DFT results

[HISS] B-substituted Si dangling bond back-bonded to two C and one N near the interface between nitrided SiO2 and 4H-SiC(11-20), 0.7 Å into the 4H-SiC from interface 1 (remark: one site in one model; shallow levels aren't counted): equilibrium defect charge for any Fermi-level position in the band gap of 4H-SiC = 0.00 e